Calculations on an In atom (neighbours O at 2.01, 2.04, 2.11 and 2.12 Å; nearest metal Ga at 3.05 Å; 2.68 Å from the defect) at an O vacancy (charge +1; the missing O was bonded to 1 In, 2 Ga and 1 Zn; nearest metals Ga at 1.8 Å, Ga at 1.9 Å, In at 2.7 Å, Zn at 2.9 Å and Zn at 3.7 Å) in amorphous InGaZnO4 with a low mass density of 5.24 g cm⁻³ with LAK on r²SCAN geometries (remark: not checked against measurements; a learned potential made the glass; the isotropic part lacks core polarization; this form is never the stable one in HSE06) yield an isotropic ¹¹⁵In hyperfine coupling of -82.3 MHz, a principal ¹¹⁵In hyperfine value (smallest in size) of -78.4 MHz, a principal ¹¹⁵In hyperfine value (middle in size) of -83.1 MHz and a principal ¹¹⁵In hyperfine value (largest in size) of -85.3 MHz.
Calculations on an In atom (neighbours O at 2.13, 2.15, 2.21, 2.23, 2.27 and 2.37 Å; nearest metal Zn at 3.08 Å; 4.11 Å from the defect) at an O vacancy (charge +1; the missing O was bonded to 1 In, 1 Ga and 1 Zn; nearest metals Ga at 1.7 Å, In at 1.9 Å, Zn at 2.0 Å, Ga at 3.2 Å and Zn at 3.5 Å) in amorphous indium gallium zinc oxide with an atomic ratio of In:Ga:Zn = 2:1:1 with LAK on r²SCAN geometries (remark: not checked against measurements; a learned potential made the glass; the isotropic part lacks core polarization; this form is never the stable one in HSE06) yield an isotropic ¹¹⁵In hyperfine coupling of 40.2 MHz, a principal ¹¹⁵In hyperfine value (smallest in size) of 39.2 MHz, a principal ¹¹⁵In hyperfine value (middle in size) of 39.6 MHz and a principal ¹¹⁵In hyperfine value (largest in size) of 41.7 MHz.
Calculations on an In atom (neighbours O at 2.11, 2.16, 2.17, 2.17, 2.22 and 2.35 Å; nearest metal Zn at 2.95 Å; 3.39 Å from the defect) at an O vacancy holding one H (charge 0; as H on metal; the missing O was bonded to 3 In and 1 Ga; nearest metals Ga at 1.6 Å, In at 2.3 Å, In at 2.5 Å, In at 3.6 Å and Ga at 3.8 Å) in amorphous indium gallium zinc oxide with an atomic ratio of In:Ga:Zn = 3:1:1 with r²SCAN (remark: not checked against measurements; a learned potential made the glass; it may ionize in a larger cell; this method's Ga and In couplings were 30 to 70% too small in two measured radicals; the isotropic part lacks core polarization; this form is never the stable one in HSE06) yield an isotropic ¹¹⁵In hyperfine coupling of 114 MHz, a principal ¹¹⁵In hyperfine value (smallest in size) of 109 MHz, a principal ¹¹⁵In hyperfine value (middle in size) of 110 MHz and a principal ¹¹⁵In hyperfine value (largest in size) of 124 MHz.
With HSE06 on r²SCAN geometries, we obtain for an In atom (neighbours O at 2.09, 2.15, 2.18, 2.25 and 2.28 Å; nearest metal Zn at 2.80 Å; 2.13 Å from the defect) at an O vacancy (charge +1; the missing O was bonded to 1 In, 1 Ga and 2 Zn; nearest metals Ga at 1.9 Å, Zn at 1.9 Å, In at 2.1 Å, Zn at 2.4 Å and In at 3.3 Å) in amorphous indium gallium zinc oxide with an atomic ratio of In:Ga:Zn = 1:1:2 (remark: not checked against measurements; a learned potential made the glass; it may ionize in a larger cell; this method's Ga and In couplings were 30 to 70% too small in two measured radicals; the isotropic part lacks core polarization; this form is never the stable one in HSE06) an isotropic ¹¹⁵In hyperfine coupling of 221 MHz, a principal ¹¹⁵In hyperfine value (smallest in size) of 199 MHz, a principal ¹¹⁵In hyperfine value (middle in size) of 202 MHz and a principal ¹¹⁵In hyperfine value (largest in size) of 262 MHz.
Calculations on an In atom (neighbours O at 2.09, 2.09, 2.15, 2.19 and 2.26 Å; nearest metal Zn at 2.96 Å; 4.9 Å from the defect) at an O vacancy (charge +1; the missing O was bonded to 2 In, 1 Ga and 1 Zn; nearest metals Ga at 1.8 Å, In at 2.2 Å, In at 2.6 Å, Zn at 2.7 Å and Ga at 3.7 Å) in amorphous indium gallium zinc oxide with an atomic ratio of In:Ga:Zn = 3:1:2 with HSE06 on r²SCAN geometries (remark: not checked against measurements; a learned potential made the glass; it may ionize in a larger cell; this method's Ga and In couplings were 30 to 70% too small in two measured radicals; the isotropic part lacks core polarization; this form is never the stable one in HSE06) yield an isotropic ¹¹⁵In hyperfine coupling of 43.0 MHz, a principal ¹¹⁵In hyperfine value (smallest in size) of 42.3 MHz, a principal ¹¹⁵In hyperfine value (middle in size) of 42.4 MHz and a principal ¹¹⁵In hyperfine value (largest in size) of 44.4 MHz.